{"compound": "TiOs in contact with InGaAs2(110)", "method": "DFT (r2SCAN)", "interface energy [J/m²]": 0.97}
{"compound": "europium in contact with cadmium selenide (0001)", "method": "DFT (r2SCAN)", "interface energy [J/m²]": -3.94}
{"compound": "W on BAs(001)", "method": "DFT (r2SCAN)", "interface energy [J/m²]": 2.10}
{"compound": "terbium in contact with zinc sulfide (110)", "method": "DFT (r2SCAN)", "interface energy [J/m²]": -5.02}
{"compound": "Sr5Si3 in contact with InGaAs2(110)", "method": "DFT (r2SCAN)", "interface energy [J/m²]": -0.71}
{"compound": "HfMo2 in contact with α-Ga2O3(0001)", "method": "DFT (r2SCAN)", "interface energy [J/m²]": -3.01}
{"compound": "LaCu2 on SiGe(110)", "method": "DFT (r2SCAN)", "interface energy [J/m²]": -0.83}
{"compound": "Mo3Ge in contact with InGaP2(001)", "method": "DFT (r2SCAN)", "interface energy [J/m²]": 0.70}